- Ge2Si (I-4m2), shear strain of +1.5% between the [001] and [110] directions: GFN1-xTB (tight binding) calculated band gap 0.26 eV